{"compound": "a-InGaZnO4 (cooling rate 3 K/ps)", "system": "O atom (bonded to 1 In, 1 Ga and 1 Zn; 3.18 Å from the defect) at an O vacancy holding two H (charge +2; as one H on metal and a hydroxyl; the missing O was bonded to 3 In and 1 Zn; nearest metals In at 2.1 Å, In at 2.1 Å, In at 2.6 Å, Zn at 2.7 Å and Ga at 3.2 Å)", "method": "HSE06 on r2SCAN geometries", "remark": "such values missed their lab check; a learned potential made the glass", "NQCC C_Q for ¹⁷O [MHz]": 4.55}